Calculated properties

Crystal, Symmetry, System, Functional, Remark, Result
2H-CuGaO2, P63/mmc, +1% biaxial strain in the (11-20) plane, PET-OMAD-S (machine-learned potential), -, "energy relative to the unstrained cell 2.581 meV/atom; mean in-plane stress, positive in tension 3.735 GPa"
orthorhombic Al4 As3 P1, #38, -, DFT-PBEsol, -, volume 22.3 Å³/atom
hexagonal In1 S3 Sc1, #194, -, DFT (LDA), without LO-TO splitting, highest zone-center phonon 426 cm-1
tetragonal K1 La1 O6 Zr2, #123, at 5 GPa, DFT-PBE, -, volume 14.0 Å³/atom